Computed values

We ran DFT-PBE on gallium(III) nitride and found that its mass density is 5.894 g/cm^3, its mean nearest-neighbour (NN) spacing is 1.969 angstrom, its unit cell dimension a is 3.222 angstrom, its lattice constant c is 5.248 angstrom and its mean distance between the gallium site and the 4 closest atoms is 1.971 angstrom. Experiment gives it a density of 6.1 g/cm³ (298 K) and a = 3.19, c = 5.189 Å.